Compound, Case, Theory, Remark, Hf 4f7/2 relative binding energy (substrate line set to zero) [eV], Initial-state part of BE(Hf 4f7/2) − BE(substrate Hf 4f7/2) [eV], Final-state (screening) contribution to the Hf 4f7/2 binding energy shift from the substrate line [eV]
"hydroxylated monoclinic HfO₂(1̄11) surface (2.3 terminal OH/nm², 2.3 bridging OH/nm²)", "surface Hf atom (bonded to 6 O, and to N of the adsorbate; 1.8 Å below the adsorbate-free surface's top heavy atom; one of 2 alike) beside the adsorbed product of the step O-H* + Zr(NMe2)4 → O-Zr(NMe2)3* + HNMe2, adsorption density 0.76 nm⁻²", r²SCAN ΔSCF on r²SCAN+rVV10 geometries, "its lab check passed, but had no case like this; the product may have lower forms; less sure for a transition metal in a compound", -0.04, -0.01, -0.03